Simulation summary

Crystal  Symmetry  System  Theory  Remark  Result
the gas-phase dissociative ionization e⁻ + InMe(NHtBu) → In(NHtBu) + CH3⁺ + 2 e⁻  -  -  PBE0-D3(BJ)//ωB97X-D3(BJ)  not checked against measurements  thermochemical threshold at 0 K 10.79 eV
elementary step cyclo[C(CHCH3)CHCHCHCH]* → cyclo[C(CHCH2)CHCHCHCH]* + H* on the Mo(110) surface  -  -  RPBE//rev-vdW-DF2  not checked against measurements  energy change of the surface reaction, each species adsorbed on its own -0.67 eV
CuAl  #12  Ru_{Cu} defect, Cu 4i site having Al as its 1NN at 2.38 Å, cell setting with β = 125°  LAK + defect scattering theory  not checked against measurements  direction-averaged residual resistivity per atomic percent in the dilute limit 13.2 μΩ cm per at.%
amorphous Si3N4 film surface with NH2 and NH site densities of 4.3 and 4.3 nm⁻², respectively  -  reaction N-H* + HfCp(NMe2)3 → N-Hf(C5H5)(NMe2)2* + HNMe2 (HfCp(NMe2)3 = (cyclopentadienyl)tris(dimethylamido)hafnium) at a full inhibitor layer of acetic acid (bound by AcOH + NH2* → C2H3O2* + NH3; 4.3 per nm²), 1.16 nm² surface unit cell  HSE06-D3(BJ)//r2SCAN+rVV10  not checked against measurements; from a constrained structure, not a true saddle; its edge-sharing tetrahedra may be unusually reactive; one patch of a glass that a learned potential made; the slab has a lower form  ΔETS (vs. separated reactants) 1.36 eV; activation barrier relative to the adsorbed state 2.26 eV; ΔETS, inhibited minus uninhibited surface, each at its best site 1.96 eV
A-type La2O3  -  V_{La}–N_{O} center, most favourable atomic arrangement for each defect charge  DD-r2SCAN  the supercell may bias an open shell's anisotropy; not checked against measurements  dΔE_f/dε for (001) in-plane biaxial strain (positive in tension), q = +1, εF = 0 at the VBM 102 meV/%; strain sensitivity of the defect formation energy under [100] uniaxial tensile stress, signed minimum over orientations (q = +1, Fermi level at VBM) 8 meV/%; formation energy change per unit tensile strain under [100] uniaxial stress, highest value over orientations, q = +1, EF at the valence band maximum 25 meV/%
monoclinic ZrO2  P21/c  C on O's site next to Si on Zr's site, charge +2, on the O site with 3 Zr at 2.05 to 2.16 Å, atom: C with 2 O at 1.43 to 1.47 Å, 1 Si at 1.85 Å and 1 Zr at 2.44 Å, part of the defect  DFT-r2SCAN  -  net Bader charge on C in the ground state -0.07 e
CuAu-I ordered In0.5Ga0.5As  #115  V_{In}–Si_{Ga} center, ordered alloy, lowest-energy configuration for each charge state  DFT-HSE06  not checked against measurements  lowest principal elastic dipole moment at charge 0 (positive sign: defect expands the lattice) -14.8 eV; P2 (q = 0), elastic dipole tensor eigenvalue with P1 ≤ P2 ≤ P3 (positive for expansion) -12.2 eV; elastic dipole tensor, max. principal value (q = 0, > 0 for expansion) -5.3 eV
SiF2 on amorphous SiO2 with 4.1 OH/nm²  -  coverage 0.69 per nm², reacted: its Si on 1 O and 1 Si, inserted into a surface bond, and in the surface 1 Si-O bond opened  rev-vdW-DF2//r2SCAN+rVV10  the same calculation in r2SCAN+rVV10 missed its lab check; one small patch, and a learned potential made the glass; the surface is metastable, as it has a lower form; other products may be lower  reaction energy for chemisorption from the gas, with reaction at the surface (negative = exothermic) -1.43 eV
gas-phase dissociative electron attachment e⁻ + MoCl(PMe3) → MoCl⁻ + PMe3  -  -  CCSD(T)//ωB97X-D3(BJ)  not checked against measurements; a ground state's spin is unsure  thermochemical threshold at 0 K 0.49 eV
Lu4PdGa12  Im-3m  r2SCAN structure  DFT-HSE06  -  ρ₀λ product (constant mean free path approximation) 29.5 ×10⁻¹⁶ Ω m²
Mn at the Σ5 (310)[001] symmetric tilt grain boundary in fcc Cu  -  substituting on the most open Cu site, one solute atom per 0.81 nm²  DFT-r2SCAN  this method missed its lab check  E_seg relative to a substitutional site in bulk Cu (negative if bound) -0.56 eV
O-deficient orthorhombic Pca2_1 Hf0.25Zr0.75O2 with uncompensated vacancies on 4.69% of the O sites  -  zero external stress, random alloy modelled by one Zr24Hf8O61 SQS  DFT-HSE06  not checked against measurements  a-axis lattice parameter 5.257 Å; lattice parameter b 5.055 Å; lattice parameter c 5.053 Å